Calculations on the Rh(NH2)⁻ + F dissociation channel of electron attachment to an isolated RhF(NH2) molecule with r2SCAN-D4//ωB97X-D3(BJ) (remark: not checked against measurements; a ground state's spin is unsure) yield a thermochemical threshold energy at 0 K of 3.56 eV.